Calculated properties

Crystal, Space group, Theory, Clamped-ion permittivity ε∞ computed with the r2SCAN functional
Al2Si2O7, #15, r2SCAN, 2.71
SeO2 (selenium(IV) oxide), #135, r2SCAN, 3.92
Sr3(BO3)P, P63/mmc, r2SCAN, 4.39
Al2SbP, #122, r2SCAN, 9.06
MgCd3Se4, #215, r2SCAN, 5.74
Mg3Se2S, Cc, r2SCAN, 4.09
BaMg2F6, #123, r2SCAN, 2.05
BaLaGaO4, #19, r2SCAN, 4.05
MgAl2SiN4, #121, r2SCAN, 4.22
La3InTe6, Cmc21, r2SCAN, 8.50
KSrNb2O6F, #46, r2SCAN, 4.31
α-beryllium sulphate, -, r2SCAN, 2.34
Ba2PbTeO6, #12, r2SCAN, 4.58
CuCdAlTe3, C2221, r2SCAN, 8.31
ZnAlPSe, #160, r2SCAN, 6.84
Mg2OSe, Pmmn, r2SCAN, 4.68